DFT results

4H-SiC [P63mc], Pt on C's site, 4H polytype, quasi-cubic (k) C site, charge +2, no free-carrier scattering, 1e20 defects/cm³ / r²SCAN + T-matrix and Boltzmann transport (remark: this method missed its lab check on dopants that give free carriers; the defect's scattering is probably a little low) / mode-averaged phonon-defect scattering rate at 2 THz with only the interatomic force constants (IFCs) perturbed 0.35 ns⁻¹ / mode-averaged phonon-defect scattering rate at 3 THz with only the interatomic force constants (IFCs) perturbed 68 ns⁻¹ / mode-averaged phonon-defect scattering rate at 4 THz with only the interatomic force constants (IFCs) perturbed 12 ns⁻¹ / mode-averaged phonon-defect scattering rate at 6 THz with only the interatomic force constants (IFCs) perturbed 30 ns⁻¹ / mode-averaged phonon-defect scattering rate at 8 THz with only the interatomic force constants (IFCs) perturbed 140 ns⁻¹ / mode-averaged phonon-defect scattering rate at 12 THz with only the interatomic force constants (IFCs) perturbed 130 ns⁻¹